DFT results

According to optB88-vdW//rev-vdW-DF2, the reaction H2* → 2 H* on Si-terminated CoSi2(111) precovered with 8.1 Cl per nm² (1.12 nm² of surface per periodic cell) (remark: not checked against measurements; the surface itself rearranges) has a reaction energy (each species adsorbed separately) of -0.15 eV.
According to rev-vdW-DF2, the reaction Mo(N(CH3)2)* → Mo(CH3NCH2)* + H* on Mo(321) (remark: this method puts whole depositions too far uphill) has a reaction energy (each species adsorbed separately) of -0.74 eV.
According to optB88-vdW//r2SCAN+rVV10, the reaction [C5H7O2]* + Mo(NMe2)4 → NMe2* + [C5H7O2]Mo(NMe2)3* (Mo(NMe2)4 = tetrakis(dimethylamido)molybdenum) at a full inhibitor layer of acetylacetone (enol) (bound by Hacac → C5H7O2* + ½ H2; 2.7 per nm²), less one molecule per cell, on W (110), bare (cell footprint 1.48 nm²) (remark: not checked against measurements) has a reaction energy (from the separated reactants to the adsorbed products) of -0.61 eV.
At the ωB97M-V//r2SCAN+rVV10 level, the reaction Hf(NMe2)4 → HfC8H24N4(H2)* (in which the surface's O-H bond parts, with what it took from the surface in brackets; Hf(NMe2)4 = tetrakis(dimethylamido)hafnium) at a full inhibitor layer of trimethoxy(propyl)silane (bound by Si(nPr)(OMe)3 + H* → SiC5H13O2* + CH4O; 1.6 per nm²), less one molecule per cell, on amorphous Ta2O5 with 4.7×10¹⁴ OH/cm² (cell footprint 1.27 nm²) (remark: not checked against measurements; one patch of a glass that a learned potential made; the slab has a lower form) shows a reaction energy (from the separated reactants to the adsorbed products) of -2.08 eV.